Simulation summary

r²SCAN predicts that copper substituting for titanium in B2 RuTi in Pm-3m, No. 221 (25% Cu substitution) has a unit cell dimension a of 3.028 angstrom, an average distance from the impurity site to the 8 nearest atoms of 2.623 angstrom and a ΔV/V (per-atom volumes) of -3.670 %. PBEsol predicts that Zr substituting for Mo (site 1 of 2) in MoN in P31c (1 in 16) has an average DOS within approximately ±0.4 eV of the Fermi level of 0.446 states/eV per atom. PBEsol gives the (010) face of AgAuK2S2 in C2/m, No. 12 (t_film = 9.5 Å) an E_surf of 0.19 J m⁻². SevenNet-l3i5 (machine-learned potential) gives HCdOF in Pmn21 a ΔE_f of -1.53 eV per atom. HSE06+D3 gives Hf2Se10TiZr2 in Cm, No. 8 an average spacing between neighboring layers of 6.293 angstrom. HSEsol+SOC predicts that the (11-20) surface of BaPd2Ga in R-3m (4.4 Å film) has a work function of 3.62 eV. HSE06 gives a neutral Rh-on-Al antisite in NbRh2Al in P4/mmm (32-atom cell, from the pure elements) (remark: doubtful: it includes the strain energy of another functional's geometry) an E_f of 3.80 eV. HSE06@PBE predicts that the (11-20) face of WZ AlAs (t_film = 10.0 Å) has an E_vac − E_VBM of 5.85 eV. When AlAs (F-43m) is measured, the ionisation energy is 6 eV. r2SCAN-L gives a neutral selenium-on-antimony antisite in Sb2Se5Sn2 in P-3m1, No. 164 (36-site supercell, all Δμ = 0 relative to the elemental phases) (remark: doubtful: it includes the strain energy of another functional's geometry) an E_f of 1.11 eV. r²SCAN gives nitrogen substituting for oxygen in rutile-type O2Ru (12.5% N substitution) a unit cell dimension a of 4.562 angstrom, a unit-cell parameter c of 3.025 angstrom, an average distance from the impurity site to the 3 nearest atoms of 1.893 angstrom and a ΔV/V (per-atom volumes) of 0.623 %. r2SCAN+D3(BJ)-ATM predicts that an isolated sheet of Hf2Se10Ti2V in C2/m, No. 12 (1-layer slab) has a computed energy band gap of 0.00 eV. r²SCAN predicts that PdAgO3 in Cmmm (remark: doubtful: the average over energy may be far from the value at the Fermi level itself, and can even change the other way) has an average DOS within approximately ±0.4 eV of the Fermi level of 0.382 states/eV per atom. PBEsol+D3 predicts that a neutral Li interstitial in TlGeSbBr6 in P312 (27-atom cell, from the pure elements) (remark: doubtful: it includes the strain energy of another functional's geometry) has an E_f of -1.06 eV. HSE06 gives ordered Sb2Se1.5Te1.5 in Immm, No. 71 an average DOS within approximately ±0.2 eV of the Fermi level of 0.400 states/eV per atom. PBEsol gives a neutral yttrium vacancy in AlMgNY2 in P4/mmm, No. 123 (30-site supercell, all Δμ = 0 relative to the elemental phases) an E_f of 3.82 eV. PBEsol predicts that Cd substituting for In in Y2ScInN4 in Pmm2 (1 in 4) has a computed largest spacing between adjacent energy levels near the Fermi level of 0.588 eV and a computed energy gap between occupied and unoccupied states of 0.000 eV. PBEsol predicts that the (311) face of PPd2 in Fm-3m, No. 225 (t_film = 8.5 Å) has an average DOS within approximately ±0.2 eV of the Fermi level of 0.667 states/eV per atom. r²SCAN gives the (001) surface of Pt2AuAg8 in C2/m (6.1 Å film) an E_surf of 1.46 J m⁻². LDA gives Mn2Ta3W in P4/mmm, No. 123 an average DOS within approximately ±0.2 eV of the Fermi level of 0.624 states/eV per atom. PBEsol predicts that Ag2GeTe3 in Cc, No. 9 has a G_Hill of 14.23 GPa, a Hill-averaged Young's modulus of 38.61 GPa, a Poisson's ratio (Hill) of 0.357, a polycrystalline longitudinal sound velocity of 3.227 km/s, an isotropic aggregate V_S of 1.522 km/s and an elastic Debye temperature θ_D of 163.7 K. HSEsol predicts that CdIr4Mo11 in Immm, No. 71 (closely spaced impurity pair) has an average DOS within approximately ±0.4 eV of the Fermi level of 0.778 states/eV per atom. r2SCAN+SOC predicts that a neutral gold-on-palladium antisite in AuPd2Zn3 in P4/mmm, No. 123 (24-site supercell, all Δμ = 0 relative to the elemental phases) (remark: doubtful: it includes the strain energy of another functional's geometry) has an E_f of 0.72 eV. optPBE-vdW gives aluminum substituting for gallium (6-fold site) in Cu2Ga9Y3 in C2/m, No. 12 (1/18 substitution) (remark: doubtful: the cells may differ in a second way, such as a distortion that only some of them made, so their differences needn't come from the stated change) an average DOS within approximately ±0.4 eV of the Fermi level of 0.333 states/eV per atom. PBEsol+DMFT predicts that the (11-20) face of N4NbTa2V in P-6m2, No. 187 (t_film = 7.2 Å) has a largest lasting magnetic moment of any d shell in the paramagnetic regime of 0.870 μB, a largest instantaneous d-shell moment m_inst of 1.912 μB and a ratio of the quasiparticle effective mass to the band mass of 1.395. PBEsol gives Al4AsPSb2 in Amm2, No. 38 a hole effective mass m_h* harmonically averaged over directions of 0.211 mₑ, a G_Hill of 34.33 GPa, a Hill-averaged Young's modulus of 87.46 GPa, a Poisson's ratio (Hill) of 0.274, a Vickers hardness (empirical model) of 5.184 GPa and a polycrystalline longitudinal sound velocity of 5.416 km/s. PBEsol predicts that arsenic substituting for germanium (4-fold site) in Ca2Ge3Pd4Sn in P-4m2, No. 115 (1/12 substitution) has a substitution energy of -0.02 eV. MACE-MPA-0 (machine-learned potential) gives BiI6InRb2 in R3, No. 146 a bulk modulus K of 12 GPa. r²SCAN predicts that a neutral Mo vacancy (site 2 of 2) in HfMo2N3 in P6322 (36-atom cell, from the pure elements) has an E_f of 0.37 eV. r²SCAN predicts that Cl substituting for Te (site 2 of 6) in Be3CdZn2Te6 in P3m1 (1 in 24) has a substitution energy of 0.77 eV. HISS gives BiCd4Pd4 in C2/m, No. 12 a computed energy band gap of 0.00 eV. LDA gives In3Al2P2As3 in Cm a computed energy band gap of 0.44 eV. MACE-MPA-0 (machine-learned potential) predicts that BrCsHgI2 in P21/m, No. 11 has a ΔE_f of -1.06 eV per atom.